Computed values

At the DFT (PBEsol) level, monoclinic Zr4CN3 (space group P2/m, #10) shows a bulk modulus of 254 GPa.
At the DFT (PBEsol) level, trigonal Sn2Ir2Mg (space group P-3m1, #164) shows a bulk modulus of 139 GPa.
According to DFT (r2SCAN), In4AlSb5 (space group I-4m2) has a bulk modulus of 46 GPa.
According to DFT (PBEsol), hexagonal Nb4TaZrN6 (space group P-6m2, #187) has a bulk modulus of 330 GPa.
At the DFT (PBEsol) level, Ba5AsP7 (space group Cm) shows a bulk modulus of 40 GPa.
At the WC level, orthorhombic CuSnAl (space group Ima2, #46) shows a bulk modulus of 91 GPa.
According to PET-OMat-S (machine-learned potential), hexagonal AlMoTi2C2 (space group P63mc, #186) has a bulk modulus of 179 GPa.
At the DFT (LDA) level, cubic SnAgAu (space group F-43m, #216) shows a bulk modulus of 102 GPa.
At the SOGGA level, tetragonal Ru2PtTi (space group P4/mmm, #123) shows a bulk modulus of 287 GPa.
According to DFT (PBEsol), tetragonal ZnAu2Ni (space group P4/mmm, #123) has a bulk modulus of 172 GPa.
According to DFT (PBEsol), SrSnSeO6 (space group P312) has a bulk modulus of 101 GPa.
According to PET-OMat-S+D3(BJ) (machine-learned potential), Al5PAs3Sb (space group R3m) has a bulk modulus of 70 GPa.